Relaxed structures from a DFT study of the gas-phase reaction CoCp(CO)2 + SiF(OSiH3)3 → CoF(CO)2 + Si(OSiH3)3(cyclo[CHCHCHCHCH]); second reactant: a molecular model of a fluoride, surface modeled: silica

They can include metastable forms and fragments. Learned potentials proposed many of the starting structures.

A free molecule (2 C, 1 Co, 1 F and 2 O atoms, triplet), relaxed in ωB97X-D3(BJ):
6
pbc="F F F"
Co -0.689 0.198 -0.18
C 0.033 -1.523 0.135
O 0.439 -2.566 0.316
C 0.838 1.278 0.099
O 1.741 1.946 0.259
F -2.362 0.667 -0.63

The products' complex (7 C, 1 Co, 1 F, 14 H, 5 O and 4 Si atoms, singlet), relaxed in ωB97X-D3(BJ):
32
pbc="F F F"
Co 1.227 1.076 -1.611
C -0.195 1.654 1.47
H -0.23 1.325 2.511
C -1.084 1.089 0.399
H -2.137 1.372 0.58
C -0.609 1.799 -0.852
H -1.284 1.943 -1.699
C 0.412 2.692 -0.485
H 0.695 3.591 -1.036
C 0.666 2.553 0.955
H 1.439 3.095 1.502
C 3.069 1.117 -1.511
O 4.19 1.131 -1.342
C 1.149 2.106 -3.064
O 1.079 2.755 -3.995
F 1.256 -0.153 -0.198
Si -1.119 -0.792 0.447
O -0.245 -1.461 1.642
Si 1.316 -1.74 2.08
H 2.021 -0.486 2.437
H 1.243 -2.594 3.296
H 2.055 -2.484 1.034
O -2.67 -1.168 0.823
Si -3.315 -2.439 1.638
H -2.659 -3.713 1.242
H -4.76 -2.507 1.304
H -3.164 -2.25 3.103
O -0.86 -1.498 -1.007
Si 0.375 -1.512 -2.061
H -0.159 -2.155 -3.29
H 1.606 -2.209 -1.654
H 0.692 -0.135 -2.659

An intermediate (7 C, 1 Co, 1 F, 14 H, 5 O and 4 Si atoms, singlet), relaxed in ωB97X-D3(BJ):
32
pbc="F F F"
Co 1.63 1.398 0.956
C 0.088 0.66 2.12
H 0.172 -0.234 2.742
C -0.733 0.717 0.851
H -1.818 0.719 1.06
C -0.246 2.066 0.371
H -0.462 2.472 -0.62
C 0.256 2.837 1.438
H 0.506 3.899 1.414
C 0.469 1.95 2.542
H 0.903 2.222 3.505
C 2.678 2.43 -0.121
O 3.287 3.112 -0.79
C 3.018 0.68 1.89
O 3.832 0.199 2.514
F 1.368 -0.168 -0.288
Si -0.422 -0.751 -0.349
O 0.144 -2.14 0.345
Si -0.746 -3.46 0.753
H -1.716 -3.153 1.837
H 0.217 -4.468 1.274
H -1.461 -4.058 -0.402
O -2.057 -1.243 -0.4
Si -3.033 -1.485 -1.684
H -3.353 -0.207 -2.381
H -2.462 -2.434 -2.676
H -4.31 -2.059 -1.177
O -0.332 -0.449 -1.979
Si 0.88 0.095 -2.936
H 1.293 1.477 -2.556
H 2.073 -0.786 -2.935
H 0.339 0.161 -4.319
